First-principles data

formula, case, method, remark, result
C_O defect near the interface between amorphous Al2O3 and the amorphous In3GaZn2O8 beneath it, 0.3 Å into the amorphous Al2O3 from interface 1, HSE06, one site in one model; one charge is only metastable; includes a wider rearrangement of the stack; this method missed its lab check, transition level above valence band of amorphous In3GaZn2O8 (+4/+3) 3.90 eV; transition level above valence band of amorphous In3GaZn2O8 (+4/-2) 2.80 eV; transition level above valence band of amorphous In3GaZn2O8 (+2/+1) 3.82 eV; transition level above valence band of amorphous In3GaZn2O8 (0/-1) 3.08 eV
oxygen interstitial close to the amorphous HfO2/amorphous In3GaZn2O8 interface, "1.0 Å into the amorphous HfO2 from interface 1, bonded to 1 In + 2 O at charge +2, bonded to 1 Hf + 1 In + 1 Zn at charge -2", r2SCAN, one site in one model; a metastable level in HSE06; the same calculation in HSE06 missed its lab check, transition level above valence band of amorphous In3GaZn2O8 (0/-1) 0.81 eV